orthorhombic Y$_{2}$Ni$_{3}$Zn intermetallic (No. 69)
functional: r²SCAN
minimum Ni–Ni interatomic distance: 2.31 angstrom
nearest-neighbour Ni–Zn distance: 2.38 angstrom
nearest-neighbour Y–Ni distance: 2.96 angstrom
nearest-neighbour Y–Zn distance: 2.99 angstrom

rhombohedral K$_{2}$SrCu$_{3}$F$_{12}$ (potassium strontium copper fluoride) (No. 166)
functional: r²SCAN
nearest-neighbour Cu–F distance: 1.86 angstrom
nearest-neighbour Sr–F distance: 2.52 angstrom
nearest-neighbour K–F distance: 2.59 angstrom

monoclinic Cs$_{2}$Cu$_{2}$F$_{7}$ (cesium copper fluoride) (No. 12)
functional: r²SCAN
nearest-neighbour Cu–F distance: 1.80 angstrom
nearest-neighbour Cs–F distance: 3.05 angstrom

rhombohedral Ag$_{12}$TeO$_{7}$ (No. 148)
functional: r²SCAN
nearest-neighbour Te–O distance: 1.95 angstrom
nearest-neighbour Ag–O distance: 2.29 angstrom

monoclinic Sc$_{2}$AgGa$_{2}$ intermetallic (No. 12)
functional: r²SCAN
minimum Ga–Ga interatomic distance: 2.46 angstrom
nearest-neighbour Ag–Ga distance: 2.53 angstrom
nearest-neighbour Sc–Ga distance: 2.86 angstrom

tetragonal VPd$_{12}$Zn$_{3}$ intermetallic (No. 123)
functional: r²SCAN
minimum Pd–Pd interatomic distance: 2.71 angstrom
nearest-neighbour V–Pd distance: 2.71 angstrom
nearest-neighbour Pd–Zn distance: 2.72 angstrom

tetragonal SrRhPdSn$_{2}$ intermetallic (No. 129)
functional: r²SCAN
nearest-neighbour Rh–Sn distance: 2.63 angstrom
nearest-neighbour Pd–Sn distance: 2.70 angstrom
nearest-neighbour Sr–Pd distance: 3.44 angstrom

triclinic C$_{24}$H$_{24}$MnN$_{6}$O$_{10}$ (No. 2)
functional: r2SCAN+rVV10
minimum C–C interatomic distance: 1.38 angstrom
nearest-neighbour Mn–O distance: 2.19 angstrom

MoRh8 (I4/mmm)
functional: r²SCAN
minimum Rh–Rh interatomic distance: 2.63 angstrom
nearest-neighbour Mo–Rh distance: 2.66 angstrom

rhombohedral CaCo$_{3}$Si$_{7}$ (calcium cobalt silicide) (No. 167)
functional: r²SCAN
nearest-neighbour Co–Si distance: 2.31 angstrom
nearest-neighbour Ca–Co distance: 2.94 angstrom

potassium hexafluorobismuthate(V) (P42/mcm, tetragonal)
functional: r²SCAN
nearest-neighbour Bi–F distance: 2.00 angstrom
nearest-neighbour K–F distance: 2.59 angstrom

AgPoF6 (Fm-3m)
functional: r²SCAN
nearest-neighbour Po–F distance: 2.10 angstrom
nearest-neighbour Ag–F distance: 2.24 angstrom

monoclinic La$_{4}$Co$_{3}$C$_{5}$ (lanthanum cobalt carbide) (No. 12)
functional: r²SCAN
minimum C–C interatomic distance: 1.34 angstrom
nearest-neighbour Co–C distance: 1.80 angstrom
nearest-neighbour La–C distance: 2.57 angstrom

orthorhombic Sc$_{6}$MgAl$_{5}$ intermetallic (No. 65)
functional: r²SCAN
nearest-neighbour Sc–Al distance: 2.91 angstrom
nearest-neighbour Sc–Mg distance: 2.97 angstrom

orthorhombic CrFeCo$_{2}$ intermetallic (No. 44)
functional: r²SCAN
nearest-neighbour Fe–Co distance: 2.42 angstrom
minimum Co–Co interatomic distance: 2.47 angstrom
nearest-neighbour Cr–Co distance: 2.47 angstrom

TiRbPo2 (C2/c, no. 15)
functional: r2SCAN+rVV10
nearest-neighbour Ti–Po distance: 2.75 angstrom
nearest-neighbour Rb–Po distance: 3.82 angstrom